SiH3* on I-precovered Mo(321), 6.3 I nm⁻² (A = 1.11 nm²) was studied in RPBE//rev-vdW-DF2 (remark: the same calculation in rev-vdW-DF2 missed its lab check on clean surfaces), where its E_f (vs. SiH4(g), H2(g)) equals -0.71 eV and its change in adsorbate binding energy from the clean surface (positive = weakened, negative = strengthened) equals 1.18 eV.
The reaction O-GaMe2* + AcOH → O-GaMe(OAc)* + CH4 (co-reactant's ligand exchange; following O-H* + GaMe3 → O-GaMe2* + CH4; the grafted Ga is bonded to one O and one OH of the surface) on (101) surface of α-cristobalite SiO2 with 4.9 Q³ silanols per nm² (simulation cell of area 1.63 nm²) was studied in HSE06-D3(BJ)//r²SCAN+rVV10 with a CCSD(T) cluster correction (remark: r2SCAN+rVV10 missed its lab check on barriers), where its forward barrier from the adsorbed state equals 0.88 eV, its barrier height measured from the separated reactants equals -0.08 eV and its ΔE‡_rev (adsorbed products → TS) equals 1.11 eV.
N on O's site next to Ti on Mg's site in MgO (Fm-3m) (in its lowest form at each charge) was studied in DD-r²SCAN (remark: not checked against measurements), where its minimum principal component of the elastic dipole tensor, charge state +1, Fermi level at the valence band maximum (positive for expansion) equals 3.0 eV, its elastic dipole P_mid (intermediate eigenvalue, positive for outward expansion of the crystal), charge +1, E_F = VBM equals 3.2 eV and its largest elastic dipole eigenvalue at charge +1, Fermi energy at the valence-band maximum (positive if the lattice expands) equals 3.2 eV.
Within r2SCAN meta-GGA, the Y_Zr–C_O pair in monoclinic zirconium(IV) oxide (defect charge +3, O site with CN = 3, host d(O–Zr) = 2.05–2.16 Å) (remark: such values missed their lab check) is found to have an initial-state O 1s core-level binding energy shift relative to the pristine crystal for an atom 4.3 Å from the defect center of 0.79 eV, an initial-state O 1s core-level binding energy shift relative to the pristine crystal for an atom 4.4 Å from the defect center of 0.76 eV and an initial-state O 1s core-level binding energy shift relative to the pristine crystal for an atom 5.5 Å from the defect center of 0.77 eV.